Crystal	Space group	System	Method	Remark	Result
ZnHg₂Cd₂Te₅	Cm	-	r²SCAN	-	effective mass of electrons 0.05 m_e
InRhHf₄	P4/mmm	+1.2% (001) biaxial strain	r²SCAN	-	lowest ω_opt(Γ) (< 0 if imaginary) 55.23 cm^-1
CsKOsO4	I-4	-	r2SCAN+D3(BJ)	without LO-TO splitting	highest phonon wavenumber at q = 0 (without LO–TO splitting) 897 cm^-1
Zn₂HgCd₃Te₆	P3m1	-	PET-OMat-S (machine-learned potential)	-	lowest ω_opt(Γ) (< 0 if imaginary) 17.58 cm^-1; mean κ_lat (T = 300 K) 1.777 W m-1 K-1; κ_lat ⊥ c at 300 K 1.940 W m-1 K-1; lattice thermal conductivity κ_L along c at 300 K 1.452 W m-1 K-1; average lattice thermal conductivity of the isotopically pure crystal at 300 K 1.796 W m-1 K-1
Zn2HfO4	C2/m	-0.5% biaxial strain in the (010) plane	DD-RSH-CAM+SOC	-	theoretical direct band gap 6.190 eV
BaCuZn2	R3m	-	PET-OMAD-S (machine-learned potential)	-	volume per atom 22.6 Å³ per atom
Al₄Cu₂Fe	I4/mmm	-	r²SCAN	-	lowest ω_opt(Γ) (< 0 if imaginary) 123.1 cm^-1
Ni3WB4	Cm	-	r2SCAN+rVV10	-	formation energy per atom -0.18 eV atom⁻¹
Ti₂VSiC₄	P3m1	-	r²SCAN	-	lowest ω_opt(Γ) (< 0 if imaginary) 96.14 cm^-1
Al₂B₃N₅	R3m	-1.5% (0001) biaxial strain	PET-MAD-S 1.6 (machine-learned potential)	-	mean κ_lat (T = 300 K) 126.1 W m-1 K-1; κ_lat ⊥ c at 300 K 157.0 W m-1 K-1; lattice thermal conductivity κ_L along c at 300 K 64.23 W m-1 K-1; average lattice thermal conductivity of the isotopically pure crystal at 300 K 133.1 W m-1 K-1
GdKO2	R-3m	-	r²SCAN	-	magnetization M 1.75 μ_B/atom
Lu₂LaF₃At₆	Cm	-	r2SCAN+D3(BJ)	-	theoretical direct band gap 2.514 eV
AlIn₃P₄	R3m	-	r²SCAN	-	lowest ω_opt(Γ) (< 0 if imaginary) 47.30 cm^-1; orientationally averaged electronic relative permittivity ε_r,∞ 8.929; orientationally averaged refractive index in the long-wavelength limit 2.988
Sn₅Ge₂Si₃	Imm2	-	GGA-PBEsol	-	D(E) averaged from about 0.2 eV below to about 0.2 eV above E_F 0.127 states/eV per atom; polycrystalline shear modulus in the Voigt-Reuss-Hill approximation 27.54 GPa; Young's modulus E in the Hill approximation 71.02 GPa; Poisson's ratio (Hill) 0.290; estimated Vickers hardness (empirical correlation) 4.158 GPa; polycrystalline longitudinal elastic wave velocity v_l 4.320 km/s
MgIn3	Pm-3m	-	WC	-	D(E) averaged from about 0.2 eV below to about 0.2 eV above E_F 0.396 states/eV per atom; mean carrier speed at the Fermi energy 12.54 10⁵ m/s
Ag4Co	I4/m	-	HSE	-	magnetization M 0.46 μ_B/atom